Simulation summary

When the (0 0 1) facet of CuHgTeI (No. 51) is calculated with r2SCAN+rVV10, the surface energy is 0.26 J/m2.
When the (1 1 1) facet of V-Mo compound VMo (No. 221) is calculated with r²SCAN, the surface energy is 3.20 J/m2.
We ran r²SCAN on the (1 0 0) facet of magnesium hafnium osmium nitride (Mg$_{15}$Hf$_{16}$OsN$_{32}$) (No. 115) and found that its surface energy is 1.38 J/m2.
We ran r²SCAN on the (1 1 0) facet of hafnium titanium antimonide (HfTiSb) (No. 139) and found that its surface energy is 1.47 J/m2.
When the (0 3 1) facet of Ti$_7$Ta$_2$O$_7$N$_2$ (No. 38) is calculated with r²SCAN, the surface energy is 2.10 J/m2.
When the (001) surface of BaLaPd4GeSi3 (P21/m) is calculated with GGA-PBEsol, the surface energy is 0.87 J/m2.
When the (0001) surface of 4Hb-TaS2 (P63/mmc) is calculated with optB86b-vdW, the surface energy is 0.25 J/m2.
We ran r²SCAN on the (001) surface of CaCu5Al7 (Imm2) and found that its surface energy is 1.32 J/m2.
We ran r²SCAN on the (001) surface of Ag3CuS3 (P21/m) and found that its surface energy is 0.23 J/m2.
When the (1 0 2) facet of cesium rubidium platinum telluride (Cs$_5$RbPtTe$_2$) (No. 62) is calculated with r2SCAN+rVV10 (remark: may be polar), the surface energy is 0.31 J/m2.
We ran GGA-PBEsol on the (3 1 1) facet of titanium iridium aluminum oxide (Ti$_3$Ir$_2$AlO) (No. 227) and found that its surface energy is 2.51 J/m2.
We ran r²SCAN on the (1 1 0) facet of bismuth gallium sulfide (BiGa$_2$S$_4$) (No. 126) and found that its surface energy is 0.33 J/m2.
When the (2 1 0) facet of Ag$_{16}$Mg$_7$SnGe$_8$Se$_{32}$ (No. 81) is calculated with r²SCAN, the surface energy is 0.42 J/m2.
When the (0 0 1) facet of TlSrPb$_2$SnV$_3$O$_{12}$ (No. 2) is calculated with r²SCAN, the surface energy is 0.25 J/m2.
When the (01-18) facet of Sc$_{15}$VRu$_8$OsPt$_7$ (No. 160) is calculated with GGA-PBEsol, the surface energy is 2.15 J/m2.
We ran r²SCAN on the (310) surface of Ti3Al7 (C2/m) and found that its surface energy is 1.75 J/m2.